Computed values

Cd2HgSSe2 in I-4m2, No. 119, (100) face, thickness t = 8.5 Å
functional: TASK
electron affinity χ: 3.88 eV

Pb4SnSTe4 in Cm, No. 8, (010) face, thickness t = 6.9 Å
functional: LDA
electron affinity χ: 4.35 eV

Hf3PtS8 in P2/m, sheet, 1 layer
functional: rVV10
electron affinity χ: 5.22 eV

Pb3S2Se in P2_1/m, No. 11, (010) face, thickness t = 6.3 Å
functional: TASK
electron affinity χ: 3.00 eV

MgCd2SSe2 in Cmc2_1, No. 36, (100) face, thickness t = 6.3 Å
functional: r2SCAN+D4
electron affinity χ: 3.75 eV

Cd2CuP2O8 in P-1, No. 2, (001) face, thickness t = 6.5 Å
functional: rVV10+U+SOC
electron affinity χ: 5.06 eV

TlHfS2Cl in P21/m, (001) surface, 8.4 Å film
functional: GGA-PBEsol
electron affinity χ: 4.70 eV

Hf2Sn2PtSe10 in Cm, No. 8, 2D form, N = 2 layers
functional: HSE06
electron affinity χ: 4.74 eV